Simulation summary

Crystal	Space group	Theory	Remark	Energy of mixing from IrAl3 and RhAl3 in the P63/mmc structure [meV/atom]
IrRhAl6	C2/m	LDA	doubtful: it includes the strain energy of another functional's geometry	2.279